Relaxed structures from a DFT study of interstitial O near the interface of Al2O3 on cation-terminated In0.5Ga0.5As(001)

They can include metastable forms and reference structures, such as a clean host or a free molecule. Learned potentials proposed many of the starting structures, and made any amorphous part.

A periodic cell (Al58As48Ga28H2In28O99, charge -2), relaxed in HSE06:
263
Lattice="11.849 0 0 0 11.7451 0 0.4268 0.5867 31.418" pbc="T T T"
In 6.529 5.622 0.018
In 0.507 0.079 0.123
Ga 9.131 3.158 0.067
O 7.914 10.614 0.124
Ga 2.707 3.302 0.262
In 11.321 6.541 0.314
In 6.134 0.015 0.493
Ga 2.947 9.161 0.867
Ga 8.98 9.272 0.854
As 4.403 4.748 1.535
As 7.655 1.817 1.61
As 10.078 4.722 1.702
As 7.494 7.481 1.657
As 1.683 1.691 1.85
As 1.531 7.457 1.771
As 10.554 10.78 1.906
As 4.455 10.586 2.064
In 11.835 3.285 3.037
In 5.945 3.239 3.066
Ga 9.04 0.45 3.225
Ga 3.049 6.097 3.194
In 0.162 9.139 3.301
Ga 3.027 0.347 3.396
In 6.088 8.881 3.415
Ga 8.53 6.464 3.634
As 1.668 4.603 4.617
As 7.632 10.689 4.588
As 4.464 1.815 4.726
As 10.378 1.866 4.723
As 7.504 4.524 4.738
As 4.245 7.593 4.736
As 10.469 7.588 4.696
O 7.455 7.648 4.756
As 1.685 10.592 4.825
Ga 8.639 8.779 5.835
In 6.06 0.305 6.148
In 6.097 6.275 6.078
In 11.839 0.277 6.228
Ga 3.053 3.245 6.168
Ga 8.953 3.197 6.201
In 0.165 6.108 6.155
Ga 3.002 9.083 6.234
As 10.186 10.482 7.546
As 1.675 1.755 7.628
As 10.338 4.701 7.642
As 4.423 4.754 7.59
As 4.447 10.564 7.637
As 7.61 1.746 7.703
As 1.645 7.628 7.706
As 7.588 7.61 7.787
In 11.837 9.16 9.05
Ga 9.027 0.245 9.086
Ga 3.053 0.288 9.077
In 11.929 3.217 9.1
In 5.979 3.269 9.068
Ga 3.054 6.14 9.089
Ga 9.001 6.16 9.148
In 5.997 9.115 9.167
As 1.65 10.562 10.541
As 10.35 1.739 10.597
As 4.417 1.768 10.562
As 1.661 4.715 10.577
As 7.61 4.69 10.587
As 4.409 7.589 10.601
As 10.37 7.623 10.615
As 7.623 10.575 10.61
In 6.049 0.339 12.025
Ga 3.031 3.239 11.989
Ga 8.989 3.235 12.023
Ga 2.991 9.06 11.969
Ga 8.957 9.058 12.038
In 11.945 0.271 12.061
In 6.049 6.165 12.075
In 11.954 6.168 12.092
As 4.395 10.532 13.359
As 1.657 1.831 13.496
As 7.627 1.826 13.518
As 4.416 4.672 13.493
As 10.32 10.509 13.51
As 10.364 4.666 13.556
As 7.649 7.603 13.599
As 1.669 7.665 13.578
Ga 3.075 0.286 14.757
Ga 8.993 0.306 14.899
Ga 3.06 6.135 14.938
In 5.981 9.16 14.885
In 5.968 3.217 15.005
In 11.935 3.239 15.091
Ga 9.019 6.081 15.068
In 11.806 9.017 15.063
As 1.603 10.719 16.227
As 4.508 1.493 16.341
As 7.46 10.767 16.318
As 4.507 7.583 16.384
As 10.371 1.617 16.499
As 7.637 4.56 16.536
As 1.769 4.721 16.496
As 10.392 7.453 16.685
Ga 2.901 9.065 17.412
Ga 8.763 9.114 17.502
Ga 3.076 2.926 17.636
In 6.413 6.46 17.798
In 0.416 0.52 18.007
Ga 8.87 2.845 18.006
O 1.54 8.007 18.169
In 6.099 0.408 18.264
In 0.492 6.201 18.296
O 7.389 8.165 18.402
O 1.63 2.136 18.595
O 7.856 1.508 18.929
O 4.346 3.341 18.957
H 9.632 3.729 19.036
O 2.842 10.024 19.099
O 8.772 10.163 19.127
O 3.392 6.023 19.526
O 4.37 0.706 19.603
Al 1.385 8.993 19.598
O 5.751 10.253 19.686
O 0.737 4.635 19.767
Al 4.6 4.843 19.801
O 6.086 5.837 19.792
Al 7.242 9.303 19.762
O 11.541 9.352 19.856
O 11.671 11.777 19.934
Al 1.178 2.972 20.077
Al 10.22 10.644 20.127
Al 4.072 10.795 20.146
O 11.814 6.967 20.472
Al 4.408 2.254 20.577
Al 8.044 1.483 20.745
O 11.498 2.508 20.828
O 6.307 2.217 20.9
Al 3.124 6.814 21.006
O 2.3 8.325 20.954
O 9.605 0.494 21.108
O 2.629 2.94 21.093
Al 0.48 5.522 21.25
O 7.226 8.21 21.196
Al 11.044 8.347 21.342
O 4.784 4.027 21.384
Al 6.228 6.714 21.36
O 9.624 9.537 21.406
O 8.603 3.1 21.502
Al 11.46 0.843 21.617
O 3.225 10.628 21.799
Al 6.744 3.691 21.913
O 7.382 11.935 21.912
Al 10.33 3.286 21.951
O 2.146 5.664 21.993
O 4.582 6.928 21.984
O 4.344 1.2 22.169
O 10.984 4.914 22.237
O 1.283 0.93 22.379
Al 3.096 4.088 22.439
O 6.96 5.441 22.357
O 9.932 7.393 22.467
Al 8.531 8.549 22.489
O 0.378 9.043 22.527
Al 2.193 9.256 22.47
Al 6.024 1.09 22.605
Al 9.024 11.487 22.791
Al 2.907 12.117 22.813
O 10.91 11.428 22.995
O 11.045 2.326 23.259
O 6.563 2.688 23.352
Al 10.303 6.036 23.5
O 1.636 3.747 23.605
O 2.919 8.103 23.624
O 4.186 4.756 23.698
O 8.586 9.96 23.652
Al 1.067 2.06 23.786
Al 3.837 6.562 23.813
O 7.644 7.686 23.826
Al 11.842 10.22 23.81
O 8.894 1.149 23.935
Al 7.294 5.992 24.05
O 1.824 10.326 24.061
O 8.973 5.179 24.242
O 2.83 1.286 24.352
O 11.779 6.357 24.441
O 6.223 12.195 24.364
Al 7.388 1.759 24.576
Al 1.211 5.108 24.725
O 5.319 6.825 24.72
Al 10.339 1.688 24.92
Al 8.208 8.94 25.087
Al 2.429 8.971 25.088
O 12.121 1.441 25.225
Al 5.063 4.641 25.243
O 6.819 4.782 25.239
O 2.651 5.95 25.235
O 11.054 9.556 25.227
O 6.387 9.548 25.38
O 9.51 7.564 25.547
Al 8.564 4.145 25.722
Al 11.429 7.767 25.712
O 10.277 3.37 25.796
Al 3.728 1.459 25.883
Al 5.428 8.167 25.893
Al 6.123 11.229 25.857
O 7.886 2.514 26.018
O 4.65 3.024 25.956
O 1.272 8.312 26.203
O 3.754 8.753 26.2
O 9.779 0.502 26.277
O 1.068 4.3 26.3
O 4.615 11.806 26.519
O 8.623 9.708 26.669
Al 10.317 10.509 26.692
Al 0.777 1.038 26.83
O 4.54 5.361 26.882
Al 2.64 5.104 27.02
O 2.427 1.478 27.112
Al 11.462 3.658 27.104
O 11.163 6.563 27.057
Al 9.399 6.663 27.061
O 6.598 7.47 27.064
O 12.132 11.167 27.053
O 8.72 5.069 27.248
O 6.988 12.057 27.203
Al 8.491 1.304 27.382
Al 2.631 8.091 27.591
Al 4.866 3.664 27.732
O 11.581 2.049 27.854
O 1.935 6.454 27.971
Al 7.653 8.86 28.022
Al 5.614 6.342 28.117
O 3.123 3.804 28.192
O 10.854 9.447 28.186
O 4.934 2.088 28.45
O 4.19 7.558 28.385
O 6.066 9.698 28.402
Al 5.458 12.108 28.365
O 8.68 2.698 28.492
O 6.248 4.634 28.461
Al 12.128 6.203 28.466
O 8.879 7.493 28.456
Al 0.412 10.383 28.6
Al 7.983 4.248 28.72
O 11.794 4.483 28.685
O 2.006 9.518 28.669
Al 3.108 1.94 28.758
O 9.297 12.103 28.838
O 3.749 11.889 29.121
Al 10.708 1.325 29.257
Al 5.218 8.561 29.415
Al 10.012 8.492 29.455
O 8.47 9.554 29.471
O 6.198 7.11 29.728
O 11.441 7.186 29.68
O 11.839 11.714 29.723
Al 3.061 10.47 29.762
Al 8.123 11.204 29.796
O 6.546 12.021 29.836
O 1.733 2.097 29.89
Al 0.675 3.515 30.035
O 8.313 4.764 30.414
O 10.926 2.641 30.523
O 4.211 9.375 30.568
H 4.148 3.202 30.693
O 1.551 4.627 31.041
O 10.464 8.828 31.161
O 2.184 10.776 31.24

A periodic cell (Al58As48Ga28H2In28O99, charge -1, net moment 1 μB), relaxed in HSE06:
263
Lattice="11.849 0 0 0 11.7451 0 0.4268 0.5867 31.418" pbc="T T T"
In 6.514 5.611 0.005
In 0.504 0.077 0.102
O 7.897 10.607 0.114
Ga 2.67 3.298 0.276
In 11.41 6.722 0.262
In 6.132 0.028 0.475
Ga 8.982 9.291 0.842
Ga 2.965 9.183 0.862
As 10.419 4.58 1.444
As 4.395 4.744 1.53
As 7.659 1.825 1.609
As 7.577 7.423 1.654
As 1.556 7.492 1.814
As 1.702 1.659 1.857
As 10.56 10.792 1.898
As 4.487 10.582 2.067
In 5.948 3.259 3.071
Ga 9.045 0.449 3.22
In 0.07 3.199 3.195
Ga 3.085 6.089 3.206
In 0.164 9.179 3.325
Ga 3.064 0.339 3.422
In 6.132 8.871 3.41
Ga 8.547 6.532 3.731
As 7.643 10.7 4.588
As 4.486 1.828 4.737
As 7.547 4.529 4.724
As 1.705 4.632 4.661
As 4.274 7.598 4.731
As 10.504 7.621 4.74
As 10.354 1.839 4.762
O 7.475 7.687 4.784
As 1.71 10.6 4.843
Ga 8.676 8.831 5.893
In 6.11 6.265 6.1
In 6.074 0.308 6.163
Ga 3.079 3.243 6.202
Ga 8.959 3.212 6.24
In 0.179 6.121 6.201
Ga 3.027 9.081 6.247
In 11.863 0.272 6.261
As 1.689 1.761 7.645
As 4.448 4.751 7.608
As 10.203 10.481 7.563
As 4.464 10.565 7.644
As 7.619 1.747 7.716
As 10.352 4.705 7.662
As 1.673 7.635 7.723
As 7.599 7.611 7.796
Ga 9.034 0.245 9.105
Ga 3.067 0.285 9.092
In 11.941 3.217 9.126
In 5.994 3.265 9.097
Ga 3.076 6.142 9.109
In 11.852 9.153 9.073
Ga 9.009 6.165 9.17
In 6.006 9.113 9.185
As 1.66 10.564 10.548
As 10.36 1.735 10.606
As 4.426 1.764 10.572
As 1.676 4.718 10.584
As 7.622 4.692 10.6
As 4.422 7.59 10.614
As 10.38 7.62 10.627
As 7.632 10.574 10.617
In 6.057 0.335 12.04
Ga 3.04 3.238 12.001
Ga 8.998 3.233 12.035
Ga 2.997 9.059 11.981
In 11.954 0.269 12.077
In 6.058 6.164 12.093
In 11.965 6.165 12.107
Ga 8.966 9.058 12.051
As 4.401 10.53 13.363
As 1.664 1.832 13.5
As 7.633 1.826 13.523
As 4.423 4.67 13.499
As 10.328 10.508 13.515
As 10.372 4.663 13.56
As 7.657 7.605 13.605
As 1.675 7.666 13.583
Ga 3.08 0.284 14.76
Ga 8.997 0.304 14.904
Ga 3.065 6.134 14.943
In 5.984 9.159 14.894
In 5.973 3.214 15.013
In 11.938 3.235 15.1
Ga 9.026 6.08 15.073
In 11.81 9.015 15.072
As 1.609 10.718 16.225
As 4.511 1.49 16.341
As 7.462 10.768 16.318
As 4.508 7.581 16.387
As 10.374 1.613 16.5
As 7.643 4.559 16.535
As 1.772 4.72 16.495
As 10.393 7.451 16.687
Ga 2.902 9.063 17.414
Ga 8.761 9.111 17.501
Ga 3.074 2.923 17.633
In 6.416 6.456 17.797
In 0.418 0.514 18.006
Ga 8.872 2.84 18.007
O 1.536 8.007 18.164
In 6.095 0.405 18.267
In 0.494 6.2 18.295
O 7.385 8.164 18.396
O 1.627 2.134 18.589
O 7.853 1.506 18.925
O 4.342 3.34 18.952
H 9.633 3.725 19.036
O 2.835 10.024 19.097
O 8.765 10.161 19.124
O 3.384 6.022 19.521
O 4.362 0.706 19.599
Al 1.376 8.992 19.594
O 5.745 10.255 19.679
O 0.734 4.633 19.761
Al 4.593 4.843 19.795
O 6.079 5.837 19.788
Al 7.235 9.303 19.756
O 11.531 9.347 19.848
O 11.667 11.772 19.93
Al 1.173 2.97 20.07
Al 10.213 10.641 20.122
Al 4.065 10.795 20.143
O 11.811 6.966 20.468
Al 4.401 2.254 20.57
Al 8.039 1.481 20.741
O 11.493 2.504 20.822
O 6.3 2.212 20.894
Al 3.119 6.816 21
O 2.295 8.326 20.951
O 9.6 0.492 21.103
O 2.622 2.94 21.088
Al 0.479 5.521 21.243
O 7.217 8.211 21.191
Al 11.036 8.345 21.335
O 4.779 4.026 21.378
Al 6.221 6.714 21.355
O 9.618 9.54 21.406
O 8.596 3.098 21.495
Al 11.453 0.84 21.607
O 3.218 10.629 21.798
Al 10.322 3.284 21.939
Al 6.735 3.689 21.903
O 7.376 11.934 21.908
O 2.142 5.665 21.991
O 4.575 6.929 21.982
O 4.336 1.203 22.164
O 10.981 4.912 22.227
O 6.956 5.438 22.348
O 1.274 0.929 22.374
Al 3.091 4.086 22.432
O 9.921 7.391 22.461
Al 8.521 8.549 22.483
O 0.37 9.043 22.52
Al 2.185 9.256 22.466
Al 6.016 1.091 22.595
Al 9.016 11.483 22.783
Al 2.901 12.121 22.805
O 10.901 11.431 22.995
O 11.033 2.332 23.255
O 6.557 2.689 23.345
Al 10.3 6.031 23.484
O 1.627 3.748 23.599
O 2.908 8.101 23.624
O 8.573 9.958 23.648
O 4.175 4.756 23.693
Al 1.054 2.063 23.773
Al 3.824 6.56 23.798
O 7.627 7.683 23.821
Al 11.833 10.219 23.801
O 8.884 1.145 23.933
Al 7.301 5.983 24.035
O 1.812 10.323 24.062
O 8.972 5.175 24.236
O 2.822 1.286 24.347
O 11.769 6.356 24.436
O 6.21 12.198 24.361
Al 7.379 1.759 24.568
Al 1.2 5.106 24.718
O 5.295 6.812 24.727
Al 10.331 1.687 24.907
Al 8.192 8.939 25.078
Al 2.415 8.968 25.087
O 12.112 1.449 25.216
Al 5.053 4.665 25.239
O 6.813 4.788 25.235
O 2.639 5.946 25.237
O 11.042 9.553 25.218
O 6.371 9.547 25.379
O 9.493 7.566 25.543
Al 8.552 4.142 25.712
Al 11.415 7.765 25.702
O 10.26 3.363 25.798
Al 3.723 1.468 25.871
Al 5.412 8.163 25.883
Al 6.113 11.231 25.851
O 7.869 2.512 26.015
O 4.637 3.039 25.958
O 1.258 8.309 26.206
O 3.74 8.749 26.203
O 9.772 0.504 26.276
O 1.051 4.303 26.297
O 4.61 11.819 26.523
O 8.607 9.709 26.662
Al 10.302 10.508 26.67
Al 0.777 1.037 26.811
O 4.524 5.367 26.889
Al 2.625 5.104 27.01
O 11.145 6.56 27.048
Al 9.381 6.66 27.048
O 12.128 11.168 27.034
O 2.422 1.481 27.106
Al 11.45 3.653 27.093
O 6.576 7.475 27.069
O 8.704 5.066 27.241
O 6.979 12.053 27.205
Al 8.477 1.306 27.373
Al 2.62 8.084 27.585
Al 4.847 3.67 27.728
O 11.586 2.046 27.851
O 1.923 6.449 27.974
Al 7.637 8.859 28.01
Al 5.593 6.345 28.118
O 3.101 3.806 28.195
O 10.842 9.449 28.162
Al 12.112 6.201 28.45
O 8.866 7.49 28.447
O 4.174 7.56 28.399
O 6.06 9.705 28.413
Al 5.443 12.117 28.353
O 4.92 2.098 28.458
O 8.65 2.692 28.499
O 6.228 4.64 28.469
Al 0.409 10.372 28.57
Al 3.095 1.941 28.749
Al 7.96 4.248 28.699
O 11.772 4.482 28.684
O 1.997 9.51 28.671
O 9.286 12.096 28.832
O 3.735 11.892 29.12
Al 10.713 1.289 29.229
Al 9.998 8.503 29.425
Al 5.21 8.565 29.415
O 8.459 9.548 29.467
O 6.188 7.114 29.735
O 11.436 7.202 29.663
O 11.845 11.694 29.709
Al 3.051 10.47 29.755
Al 8.103 11.199 29.779
O 6.533 12.029 29.831
O 1.726 2.096 29.9
Al 0.65 3.502 30.016
O 8.303 4.754 30.403
O 10.908 2.604 30.5
O 4.205 9.38 30.571
H 4.109 3.238 30.687
O 1.483 4.601 31.084
O 10.482 8.881 31.127
O 2.185 10.777 31.245
Ga 9.509 3.659 31.402
